DFT results

| Compound | Space group | System | Functional | Remark | Result |
|---|---|---|---|---|---|
| β-Si3N4(0001) with 6.0 NH2 and 6.0 NH per nm² | - | etch step (*N)2(*NH)SiBr + HF(g) → (*N)2(*NH)SiF + HBr(g) (HF replacing Br), 1.50 nm² cell | rev-vdW-DF2//r2SCAN+rVV10 | not checked against measurements | reactant adsorption energy (negative if bound) -0.70 eV; ΔE_rxn with reactants and products at infinite separation -0.52 eV; energy of reaction from infinitely separated reactants to surface-bound products prior to desorption -0.85 eV; E_des of the gaseous product 0.33 eV |
| InMe3 adsorbed on Ir(111), with a quarter layer of O in fcc hollows (2×2) | - | coverage 0.98 per nm², reacted: split into InCH3 (on Ir) and 2 × CH3 (on Ir), 2 In-C bonds opened | vdW-DF2 | not checked against measurements; other products may be lower | E_ads for reactive adsorption from the gas phase (negative if exothermic) -2.45 eV |
| amorphous 1:3:2 indium-gallium-zinc oxide | - | O atom (bonded to 2 Ga; to 1 In and 2 Ga without the defect; 2.54 Å from the defect) at interstitial H (charge -1; as a hydroxyl; nearest metals Ga at 2.4 Å, Ga at 2.4 Å, In at 2.6 Å, In at 2.6 Å and Ga at 3.0 Å) | r²SCAN | not checked against measurements; a learned potential made the glass; it may ionize in a larger cell; metals trap two of the electrons, and in HSE06 such forms are almost never as stable as charge +1; without the cell's charged background, about 0.2 eV higher per unit of positive charge; with the core hole its sign may differ | initial-state O 1s binding energy relative to the average for oxygen in the defect-free film -0.74 eV; O 1s binding energy shift without final-state effects, relative to the same atom in the absence of the defect -0.71 eV |
| BN | F-43m | Y on B's site | DD-RSH-CAM | not converged with the cell's size | ZPL energy for electron capture by the +1 charge state 5.82 eV; Franck–Condon relaxation energy on electron trapping by the +1 charge state 0.78 eV; mean phonon energy of the q → q − 1 electron-capture transition with q = +1 113 meV; lower limit of the Huang-Rhys parameter for electron capture at q = +1 6.9; classical barrier for nonradiative electron capture in the +1 charge state 8.08 eV; emission peak energy for radiative electron capture in charge state +1 5.04 eV |
| Ga₂O₃ with an amorphous structure | - | O atom (bonded to 3 Ga; 3.60 Å from the defect) at interstitial H (charge +1; as a hydroxyl; nearest metals Ga at 2.5 Å, Ga at 2.7 Å, Ga at 2.8 Å, Ga at 2.8 Å and Ga at 2.8 Å) | HSE06 on r2SCAN geometries | such values missed their lab check; a learned potential made the glass | electric quadrupole coupling constant C_Q of the O-17 nucleus 6.28 MHz |
| amorphous 4:1:1 indium-gallium-zinc oxide | - | In atom (with a share of the trapped electrons; neighbours O at 2.15, 2.18, 2.19 and 2.28 Å; nearest metal In at 2.81 Å; 3.21 Å from the defect) at interstitial H (charge -1; as a hydroxyl; nearest metals Ga at 2.3 Å, In at 2.4 Å, In at 2.6 Å, Zn at 2.7 Å and In at 2.7 Å) | LAK ΔSCF on r2SCAN geometries | not checked against measurements; a learned potential made the glass; metals trap two of the electrons, and in HSE06 such forms are almost never as stable as charge +1; without the cell's charged background, about 0.2 eV higher per unit of positive charge | ΔBE(In 3d) relative to the In mean in the defect-free film -0.28 eV |
| gas-phase reaction HfF4(NH2Me) → HfF4 + MeNH2 | - | - | a collision-limit estimate on ωB97M(2)//PBE0-D3(BJ) | not checked against measurements | upper bound on log10(k∞/s⁻¹) at 200 °C 5.0; upper bound on log10(k∞/s⁻¹) at 300 °C 7.2; upper bound on log10(k∞/s⁻¹) at 400 °C 8.7 |
| reduced-density amorphous InGaZnO₄ (ρ = 5.24 g cm⁻³) | - | O atom (bonded to 2 Ga and 2 Zn; 3.57 Å from the defect) at interstitial H (charge +1; as a hydroxyl; nearest metals Zn at 2.7 Å, Zn at 2.7 Å, Zn at 2.7 Å, Zn at 3.5 Å and In at 3.8 Å) | LAK on r2SCAN geometries | such values missed their lab check; a learned potential made the glass | electric quadrupole coupling constant C_Q of the O-17 nucleus -3.06 MHz |
| CH3C(C)OH adsorbed on Rh(211) | - | - | optB88-vdW//rev-vdW-DF2 | the same calculation in rev-vdW-DF2 missed its lab check | E_form (ref. CH₄(g), H₂O(g), H₂(g)) 2.43 eV |
| amorphous SiO2 with 1.4 free OH per nm² | - | etch step (*O)3Si(OH) + HCl(g) → (*O)2SiCl(OH) + *OH (HCl breaking the Si-O back bond), at the Si that starts bonded to O at 1.62, O at 1.64, O at 1.64 and O at 1.66 Å, whose 1.66 Å bond breaks, 1.45 nm² cell | transition-state theory on HSE06-D3(BJ)//r2SCAN+rVV10 with a ωB97M-V cluster correction | r2SCAN+rVV10 missed its lab check on barriers; one patch of a glass that a learned potential made; one site of one small amorphous model; other bonds change too; the surface is metastable, as it has a lower form | log10 of the forward rate per vacant site (s⁻¹) from the gas at a reactant partial pressure of 1 Torr and 25 °C -13.2; log10 of the forward rate per vacant site (s⁻¹) from the gas at a reactant partial pressure of 1 Torr and 250 °C -6.7; log10 of the forward rate per vacant site (s⁻¹) from the gas at a reactant partial pressure of 1 Torr and 600 °C -3.2; log10 k (k in s⁻¹, reaction from the adsorbed state, 25 °C) -9.5; log10 k (k in s⁻¹, reaction from the adsorbed state, 250 °C) -0.3; log10 k (k in s⁻¹, reaction from the adsorbed state, 600 °C) 4.6 |
| aqueous conversion of [Al(HO2)3(H2O)3] (octahedral, singlet, ligand bound by 3 O, protonated at O ×3) to [Al(HO2)3(H2O)2] (trigonal bipyramidal, singlet, ligand bound by 3 O, protonated at O ×3) | - | balanced by liquid water; ligand, in any protonation state: peroxide | r2SCAN-D4/SMD//B3LYP-D4 with no outer waters | not checked against measurements | standard Gibbs energy change at 25 °C -1.8 kJ mol⁻¹ |
| single Co adatom on the Co_0.75Ni_0.25 surface alloy on Co(0001) (alloyed in the top layer only) | - | - | RPBE | the added element's arrangement is assumed | shortest distance to an Co atom at the most stable adsorption site 2.28 Å; perpendicular height over the clean surface's highest atom, in the most favorable site 1.68 Å; Bader charge in the ground-state adsorption site 0.06 e; absolute Hirshfeld spin moment of the adatom at its most stable site 2.16 μB |
| the gas-phase dissociation SiMe2I2 → SiMe2I + I | - | - | ωB97M-V//ωB97X-D3(BJ) | not checked against measurements | bond dissociation energy at 0 K 3.29 eV |
| silicon (100)-(2×1) surface passivated with one OH and one H per dimer, OH groups in a line on one side of the dimer row | - | reaction O-H* + O-SiH2Cl* → (O)2SiH2* + HCl (later ligand exchange; following O-H* + SiH2Cl2 → O-SiH2Cl* + HCl; the grafted Si is bonded to one O of the surface), in-plane supercell area 1.18 nm² | HSE06-D3(BJ)//r2SCAN+rVV10 | r2SCAN+rVV10 missed its lab check on barriers | activation energy 1.13 eV; reverse barrier from the adsorbed products 0.81 eV |
| amorphous-phase MgAl₂O₄ | - | reaction Mg-O + H2O → Mg-OH + H-O of one molecule with one Mg-O bond, at a representative 2.05 Å Mg–O bond, with the attacked Mg coordinated by 5 O, and the leaving O by 3 Al and 1 Mg at 96°, 111° and 114° to that bond | rev-vdW-DF2 on r2SCAN+rVV10 geometries | barely checked against measurements; a learned potential made the glass; other bonds change too; probably about 0.2 eV too low, to judge by coupled cluster on molecules; the search is unsure in glasses with a metal; includes the molecule's move from another atom, where it may react more easily; next to no barrier is left with zero-point energy; the attacked bond doesn't fully break | reaction barrier measured from the molecule's most stable state beside the bond 0.01 eV |
| the gas-phase dissociation InMe2(OMe) → InMe(OMe) + CH3 | - | - | CCSD(T)//ωB97X-D3(BJ) | not checked against measurements | bond dissociation energy at 0 K 2.65 eV |
| clean W(110) | - | reaction HfCp2Me2 → Hf(C5H5)2Me* + Me* (HfCp2Me2 = bis(cyclopentadienyl)dimethylhafnium) at a full inhibitor layer of ethanol (bound by EtOH → C2H5O* + ½ H2; 6.7 per nm²), in-plane cell area 1.48 nm² | rev-vdW-DF2//r2SCAN+rVV10 | not checked against measurements; its electronic state is in doubt; the inhibitors move aside, over an unknown barrier | transition-state energy relative to the separated reactants 3.21 eV; activation barrier relative to the adsorbed state 3.74 eV; ETS(inhibited) − ETS(uninhibited), each at its best site 5.09 eV |
| pair of neutral Zr and Ta atoms in vacuum | - | lowest electronic state found, relative to the separated-atom limit | scalar-relativistic Hartree-Fock | not checked against measurements | interaction energy ΔE_int at 0.35 Å 9832.3 eV; interaction energy ΔE_int at 0.4 Å 6748.7 eV; interaction energy ΔE_int at 0.45 Å 4744.4 eV; interaction energy ΔE_int at 0.5 Å 3353.5 eV; interaction energy ΔE_int at 0.6 Å 1754.2 eV; interaction energy ΔE_int at 0.7 Å 997.2 eV |
| pair of neutral Os and Au atoms in vacuum | - | vs. Ecm, classical scattering on the repulsive part of V(r), lowest state found | scalar-relativistic LDA | not checked against measurements | diffusion cross section at 100 eV 5.47 Å²; diffusion cross section at 300 eV 3.71 Å²; diffusion cross section at 1000 eV 2.25 Å²; diffusion cross section at 3000 eV 1.33 Å² |
| regular Al-O bond near the interface of amorphous Al2O3 on β-Ga2O3(-201) | - | 1.7 Å into the amorphous Al2O3 from interface 1, total charge 0, reaction: among the atoms of Al-O + H2, a step that breaks Al-O and forms Al-H | r2SCAN + harmonic transition-state theory | one path at one site in one model; a more direct path may be much lower; an end point may not be fully relaxed; only H's modes are counted, with one too many at the saddle; no tunnelling; not checked against measurements | factor by which the reverse reaction is faster with hydrogen than with deuterium at 125 °C 1.8; factor by which the reverse reaction is faster with hydrogen than with deuterium at 400 °C 1.3 |
| the gas-phase dissociative ionization e⁻ + AsMe2(NHMe) → AsMe2⁺ + NHMe + 2 e⁻ | - | - | ωB97M-V//ωB97X-D3(BJ) | not checked against measurements | Eth (thermochemical, 0 K) 10.42 eV |
| non-crystalline Al₂O₃ with 7.2 surface OH groups per square nanometer | - | reaction C3H9OSi* + H2 → C3H10OSi + H* at a full inhibitor layer of (dimethylamino)trimethylsilane (bound by SiMe3(NMe2) + H* → SiC3H9* + C2H7N; 2.7 per nm²), in-plane cell area 1.11 nm² | r2SCAN+rVV10 | one patch of a glass that a learned potential made; the slab has a lower form | dTS(H–O) of the bond formed in the reaction 1.13 Å; dTS(H–Al) of the bond formed in the reaction 1.84 Å; H-H distance at the transition state, for a bond that the reaction breaks 1.11 Å; O–Al separation at the saddle point for the bond that breaks 1.90 Å; lower bound on the imaginary frequency of the transition state 593 1/cm; zero-point correction to the activation energy measured from the separated reactants 0.11 eV |
| slab of Pca2_1 Hf₀.₅Zr₀.₅O₂(111) in contact on both sides with the Si face of short-circuited CoSi₂(111) electrodes | - | 6 cation planes across the film, ordered alloy configuration, misfit taken up by straining the fluorite-type CoSi₂, abrupt single-domain approximation, P measured from cubic fluorite | r2SCAN+rVV10 | the same calculation in HSE06 missed its lab check | φBn at the interface where P points from the electrode into the film 1.48 eV; electron Schottky barrier height with polarization pointing toward the interface 1.49 eV; p-type SBH (polarization away from the interface) 3.14 eV; hole Schottky barrier height with polarization pointing toward the interface 3.13 eV |
| amorphous In-Zn oxide (In:Zn = 2:1) | - | In atom (bonded to 6 O; 3.46 Å from the defect) at interstitial H (charge -1; as a hydroxyl; nearest metals Zn at 2.6 Å, In at 2.7 Å, In at 2.8 Å, Zn at 2.9 Å and In at 3.1 Å) | LAK on r2SCAN geometries | such values missed their lab check, which had only other elements; a learned potential made the glass; it may ionize in a larger cell; metals trap two of the electrons, and in HSE06 such forms are almost never as stable as charge +1 | QCC C_Q for In-115 230 MHz |